Formula & Symmetry & Functional & Reflectivity at 450 nm [%] & Reflectivity at 550 nm [%] & Reflectivity at 633 nm [%] & Reflectivity at 650 nm [%] \\
\hline
Ni₂PtZn intermetallic & No. 139 & DFT (r2SCAN) & 61 & 67 & 68 & 68 \\
Sr5Zn3 & P4/mmm & DFT (r2SCAN) & 53 & 61 & 69 & 69 \\
SrAu₂Zn₆ intermetallic & No. 123 & DFT (r2SCAN) & 79 & 78 & 70 & 68 \\
HfZrBiSb (hafnium zirconium bismuth antimonide) & No. 164 & r2SCAN+rVV10 & 47 & 45 & 48 & 49 \\
TaFeGa intermetallic & No. 74 & DFT (r2SCAN) & 48 & 50 & 54 & 54 \\
TaNbW2 & F-43m & DFT (r2SCAN) & 53 & 55 & 57 & 58 \\
Ba₂RhCu₃Sb₄ (barium rhodium copper antimonide) & No. 115 & DFT (r2SCAN) & 42 & 38 & 47 & 50 \\
Mn2RhGe & F-43m & DFT (r2SCAN) & 43 & 43 & 45 & 47 \\
La₂NiCu₃Sn₄ intermetallic & No. 115 & DFT (r2SCAN) & 46 & 53 & 53 & 53 \\
Mn₂FeSnN (manganese iron tin nitride) & No. 123 & DFT (r2SCAN) & 47 & 50 & 52 & 53 \\
Ti₄CoPd₃ intermetallic & No. 123 & DFT (r2SCAN) & 46 & 45 & 53 & 54 \\
AgZn₂Ga₃ intermetallic & No. 70 & DFT (r2SCAN) & 76 & 76 & 77 & 77 \\